DFT results

At the HSE06 level, tetragonal Zr<sub>4</sub>CuP [P4/mcc] shows a DOS near E<sub>F</sub> (about ±0.4 eV) of 0.691 states/eV per atom.

At the r²SCAN+SOC level, a W dopant on a Mo site in tetragonal Nb<sub>2</sub>MoCu [P4/mmm] (1-in-8 replacement) shows a DOS near E<sub>F</sub> (about ±0.4 eV) of 0.736 states/eV per atom.

According to HSE06, a neutral Al-site vacancy in tetragonal SrTiPt<sub>2</sub>Al [I-4m2] (25 atoms/cell) has a DOS near E<sub>F</sub> (about ±0.4 eV) of 0.639 states/eV per atom.

At the PBEsol level, a neutral Ag-site vacancy (site 5 of 7) in orthorhombic AuAg<sub>14</sub>Bi [Amm2] (32 atoms/cell) shows a DOS near E<sub>F</sub> (about ±0.4 eV) of 0.309 states/eV per atom.

At the r2SCAN level, a neutral N-site vacancy (site 3 of 3) in hexagonal Ta<sub>3</sub>V<sub>2</sub>N<sub>5</sub> [P-6m2] (40 atoms/cell) shows a DOS near E<sub>F</sub> (about ±0.4 eV) of 0.177 states/eV per atom.

At the optB88-vdW level, a Mo dopant on a Nb site in trigonal Ta<sub>4</sub>NbCN<sub>4</sub> [P3m1] (1-in-4 replacement) shows a DOS near E<sub>F</sub> (about ±0.4 eV) of 0.287 states/eV per atom.

According to SCAN+rVV10, trigonal Hf<sub>6</sub>BGe<sub>2</sub> [P31m] has a DOS near E<sub>F</sub> (about ±0.4 eV) of 0.637 states/eV per atom.

According to r2SCAN, a Pb dopant on an Al site (next to 4 Co and 4 Fe) in tetragonal Fe<sub>3</sub>CoAl<sub>4</sub> [P4/mmm] (1-in-16 replacement) (remark: doubtful) has a DOS near E<sub>F</sub> (about ±0.4 eV) of 0.741 states/eV per atom, a DOS spin polarization near E<sub>F</sub> of -67.13 % and a maximum atom-resolved spin moment of 0.990 μB.

According to HSE06, trigonal AgTeF<sub>6</sub> [P-31c] (remark: doubtful: this method may have relaxed the cell to another structure than the given one) has a DOS near E<sub>F</sub> (about ±0.4 eV) of 0.201 states/eV per atom.

According to PBEsol, orthorhombic ScCoSn<sub>4</sub> [Fmmm] has a DOS near E<sub>F</sub> (about ±0.4 eV) of 0.540 states/eV per atom.

At the HSE06 level, triclinic Ca<sub>2</sub>Ni [P-1] shows a DOS near E<sub>F</sub> (about ±0.4 eV) of 0.558 states/eV per atom.

At the HSE06 level, a Re dopant on a Mo site (site 1 of 2) in delta3-molybdenum mononitride (1-in-16 replacement) shows a DOS near E<sub>F</sub> (about ±0.4 eV) of 0.258 states/eV per atom.

According to HSE06, a neutral Al vacancy (7-fold site) in Sr3Zn2Al7 [C2/m] (36-atom cell) has a DOS near E<sub>F</sub> (about ±0.4 eV) of 0.326 states/eV per atom.

According to HSE12+SOC, tetragonal La<sub>8</sub>Ge<sub>5</sub>Bi [I-4] has a DOS near E<sub>F</sub> (about ±0.4 eV) of 0.477 states/eV per atom.

At the r²SCAN+SOC level, hexagonal Zn<sub>2</sub>In<sub>3</sub> [P6<sub>3</sub>/mmc] shows a DOS near E<sub>F</sub> (about ±0.4 eV) of 0.350 states/eV per atom.

According to vdW-DF3-opt2, a Pb dopant on a Ga site in hexagonal BaIrGa<sub>2</sub> [P6<sub>3</sub>/mmc] (1-in-16 replacement) has a DOS near E<sub>F</sub> (about ±0.4 eV) of 0.692 states/eV per atom.

At the r²SCAN+D3(BJ) level, a Sb dopant on a Ge site (site 2 of 2) in trigonal Pd<sub>2</sub>Ge [P31m] (1-in-9 replacement) shows a DOS near E<sub>F</sub> (about ±0.4 eV) of 0.191 states/eV per atom.

According to HSEsol, TaRuRh2 [P4/mmm] has a DOS near E<sub>F</sub> (about ±0.4 eV) of 0.500 states/eV per atom.

According to PBEsol, monoclinic MnFe<sub>2</sub>PtCo<sub>2</sub> [P2/m] has a DOS near E<sub>F</sub> (about ±0.4 eV) of 0.898 states/eV per atom, a DOS spin polarization near E<sub>F</sub> of -56.13 % and a maximum atom-resolved spin moment of 3.281 μB.

At the r2SCAN level, a neutral In interstitial in cubic IrIn<sub>2</sub> [Fm-3m] (24 atoms/cell) shows a DOS near E<sub>F</sub> (about ±0.4 eV) of 0.390 states/eV per atom.

According to PBEsol, a Pt dopant on a Cu site (9-fold site) in trigonal Zr<sub>3</sub>Cu<sub>4</sub>Ge<sub>2</sub> [P31m] (1-in-12 replacement) has a DOS near E<sub>F</sub> (about ±0.4 eV) of 0.417 states/eV per atom.

According to PBEsol, a Zn dopant on a Mn site in cubic TiMnRuAl [F-43m] (1-in-8 replacement) has a DOS near E<sub>F</sub> (about ±0.4 eV) of 0.770 states/eV per atom, a DOS spin polarization near E<sub>F</sub> of -65.34 %, a total spin moment m<sub>s</sub> of the cell of 11.9 μB and a maximum atom-resolved spin moment of 2.504 μB.

At the HSE06 level, a neutral Pt antisite on the Al site (site 1 of 5) in monoclinic Pt<sub>3</sub>Cu<sub>2</sub>Al<sub>10</sub> [C2/m] (45 atoms/cell) shows a DOS near E<sub>F</sub> (about ±0.4 eV) of 0.317 states/eV per atom.

According to HSE06, Co7Ni [Fm-3m] has a DOS near E<sub>F</sub> (about ±0.4 eV) of 0.460 states/eV per atom, a DOS spin polarization near E<sub>F</sub> of -51.38 % and a maximum atom-resolved spin moment of 2.151 μB.

According to AM05, In substituting for Al in TiAuAl [I4mm] (1 in 9) has a DOS near E<sub>F</sub> (about ±0.4 eV) of 0.665 states/eV per atom.

At the r2SCAN level, orthorhombic BaAu<sub>2</sub>GaGe [Cmme] shows a DOS near E<sub>F</sub> (about ±0.4 eV) of 0.470 states/eV per atom.

According to BEEF-vdW, an As dopant on a Ge site in hexagonal HfPdGe [P6<sub>3</sub>mc] (1-in-12 replacement) has a DOS near E<sub>F</sub> (about ±0.4 eV) of 0.306 states/eV per atom.

According to HSE06, a C dopant on a N site in trigonal Sc<sub>3</sub>N<sub>2</sub> [P-3m1] (1-in-14 replacement) has a DOS near E<sub>F</sub> (about ±0.4 eV) of 0.261 states/eV per atom.

At the HSE06 level, a neutral Ca interstitial in trigonal Ca<sub>3</sub>Pd<sub>2</sub>In<sub>3</sub>Ge [P31m] (27 atoms/cell) shows a DOS near E<sub>F</sub> (about ±0.4 eV) of 0.343 states/eV per atom.

According to N12, tetragonal CuAl<sub>2</sub>Se<sub>4</sub> [I-42m] has a DOS near E<sub>F</sub> (about ±0.4 eV) of 0.503 states/eV per atom.

According to HSE06, a neutral C interstitial in Ca8As5Se [I-4] (28-atom cell) has a DOS near E<sub>F</sub> (about ±0.4 eV) of 0.083 states/eV per atom.

At the r2SCAN level, monoclinic Sc<sub>6</sub>PtSe<sub>5</sub> [C2/m] shows a DOS near E<sub>F</sub> (about ±0.4 eV) of 0.440 states/eV per atom.